Within RPBE//r²SCAN+rVV10, the reaction Ti* + 4 F* + 2 H2(g) → Ti vacancy + TiH2F2(g) + 2 HF(g) at a top Ti atom (originally bonded to 4 O and 2 F) on fluorinated anatase TiO2(101) surface bearing 10.3 F per nm² (surface unit cell of 1.16 nm²) (remark: r2SCAN+rVV10 missed its lab check on which materials etch) is found to have an overall reaction energy per atom removed of 5.22 eV.
Within HSE06-D3(BJ)//r²SCAN+rVV10, the reaction Y* + 3 F* + 3 HCOOH(g) → Y vacancy + Y(HCOO)3(g) + 3 HF(g) at a top Y atom (originally bonded to 8 F) on (010) YF3 (surface unit cell of 1.66 nm²) (remark: r2SCAN+rVV10 missed its lab check on which materials etch) is found to have an overall reaction energy per atom removed of 5.34 eV.
The etch reaction SnF4(s) + 2 THF(g) → SnF4(THF)2(g) of bulk SnF4 crystal [I4/mmm] was studied in r²SCAN+rVV10, where its overall reaction energy per atom removed equals -0.14 eV.
The etch reaction CdF2(s) + HBr(g) → CdFBr(g) + HF(g) of bulk CdF2 crystal [Fm-3m] was studied in r²SCAN+rVV10, where its overall reaction energy per atom removed equals 2.22 eV.